B2 DyAl; DFT (PBEsol); resistivity at 300 K 22 μΩ cm
orthorhombic Cs₃OsO₄ (space group No. 62); r2SCAN meta-GGA (remark: the magnetic order is undecided); net magnetic moment 0.0 μB per atom
rhombohedral LiRuF₆ (space group No. 148); r2SCAN meta-GGA; density 3.74 g/cm³; energy above competing phases -103 meV/atom; cohesive energy 3.98 eV/atom
Ta2NbMoTe8 (space group Imm2); vdW-DF3-opt2; volume 26 Å³ per atom